Computed values

Task: estimate the GFN1-xTB (tight binding) result for monoclinic Al3PAs2 (#8).
Answer: longitudinal sound speed in the polycrystalline material 5.732 km/s, transverse sound velocity vt of the polycrystalline aggregate 3.069 km/s and ΘD (elastic) 367.0 K